{"formula": "Re₂IrO₆", "sg": "P4₂/mnm, No. 136", "xc": "DFT-r2SCAN", "highest magnetic moment on any atom [μB]": 0.55, "spontaneous magnetization [T]": 0.00, "spin polarization ratio at the Fermi energy (absolute value) [%]": 0.00, "E(lowest non-FM order) − E(FM) [meV per magnetic atom]": -32.2}